compound  symmetry  theory  shear modulus [GPa]  Young's modulus [GPa]
CoScTe  F-43m  r2SCAN  74  184
ZnIn$_2$SiN$_4$  I-42m  r2SCAN  79  206
BaSn$_2$  P-3m1  r2SCAN  22  55
Pd$_4$Cu  I4/m  r2SCAN  54  146
YBi$_2$O$_4$Br  P4/mmm  r2SCAN+rVV10  45  114
Hf$_2$C  Fd-3m  r2SCAN  79.1  202
BaAg$_2$O$_4$  I4$_1$/a  r2SCAN+U  31  83
Zn$_2$V$_2$O$_7$  P2$_1$/c  r2SCAN  47  122
Sc4SiS2  C2/m  r2SCAN  48  119
LiVSiO$_4$  Cmcm  r2SCAN+U  83  211
SnGeTe$_2$  Pm  r2SCAN+rVV10  23  57
Sc3SbTe2  R-3m  r2SCAN+rVV10  41  103
Na$_3$PO$_4$  Pmn2$_1$  r2SCAN+rVV10  20  53
Mg$_2$Ir$_2$Ge  C2/c  r2SCAN  44  117
Bi2CuSe3Cl  P21/m  r2SCAN+rVV10  19  50
FeV$_2$O$_6$  P-1  r2SCAN+U  48  123
BaGe$_2$P$_2$  P4$_2$mc  r2SCAN  35  86
PdPtB  Fdd2  r2SCAN  51  143
Sr3Sb4O12  Im-3m  r2SCAN  81  208
RuTe$_2$  Pa-3  r2SCAN  85  207
TiWAu  P4/nmm  r2SCAN  87  228
Fe$_3$AlSi$_2$  P-3m1  r2SCAN  156  387
NbTe$_5$  Cmcm  r2SCAN+D4  9  23
MgHgSeS  P3m1  r2SCAN  16  44